| compound | case | functional | remark | result |
|---|---|---|---|---|
| Si0.73C0.27 glass (mass density 2.174 g cm⁻³) | - | r2SCAN with HSE06's shift | a learned potential made the glass; this method failed a lab check: refractive index | index of refraction (n) for 633 nm light 3.515 |
| O0.6667Si0.3333 glass | Cu_i, mean over sites, Fermi level at the valence band's top, against fcc Cu | r²SCAN | the same calculation in HSE06 failed its lab check; a learned potential made the glass | formation energy in charge state +2 -0.83 eV; formation energy in charge state +1 -0.93 eV; formation energy in charge state 0 3.60 eV; formation energy in charge state -1 8.27 eV |
| O0.4545Si0.3636N0.1818 glass | F_O, mean over sites, Fermi level at the valence band's top, against F2 molecules and O2 molecules | HSE06 | this method failed its lab check in oxides; a learned potential made the glass; HSE06 spreads holes too much in silica; the carrier often lies away from the defect | formation energy in charge state 0 1.97 eV; formation energy in charge state -1 5.65 eV |
| Si0.8Al0.2OxNy glass (N/(N+O) = 0.1) | - | HSE06 | a learned potential made the glass | theoretical E_gap (incl. tail states) 5.334 eV |
| Nb0.61Ti0.39O2.305 glass | - | r2SCAN+rVV10 | a learned potential made the glass | site-averaged Nb Born charge 6.29 e; site-averaged O Born charge -2.59 e; site-averaged Ti Born charge 5.46 e |
| Si0.82Al0.18OxNy glass (N/(N+O) = 0.23) | - | r2SCAN+rVV10 | a learned potential made the glass | specific heat capacity in the harmonic approximation at 100 K 0.235 J g⁻¹ K⁻¹; specific heat capacity in the harmonic approximation at 150 K 0.390 J g⁻¹ K⁻¹; specific heat capacity in the harmonic approximation at 200 K 0.523 J g⁻¹ K⁻¹; specific heat capacity in the harmonic approximation at 250 K 0.637 J g⁻¹ K⁻¹; specific heat capacity in the harmonic approximation at room temperature 0.732 J g⁻¹ K⁻¹; specific heat capacity in the harmonic approximation at 400 K 0.877 J g⁻¹ K⁻¹ |
| amorphous Si81Mg19 oxynitride with 69% N | - | r2SCAN+rVV10 | a learned potential made the glass | ε∞ 3.58; total static dielectric constant 8.55 |
| Si-Sr-Ti-O glass (cation ratio Si:Sr:Ti = 80:14:6) | - | a learned potential | - | density 2.573 g cm⁻³; number density of atoms 65.787 atoms/nm³; average cation coordination number 4.410 |